Ag2AuSn (space group P3m1), on the lattice of Ag2CuSn by PBEsol => average v_F 9.927 10⁵ m/s
GaAlAsSb (space group R3m), on the lattice of GaAlPSb by PET-OMAD-S+D3(BJ) (machine-learned potential) => frequency of the lowest Γ-point optical mode (negative values denote imaginary frequencies) 43.15 cm-1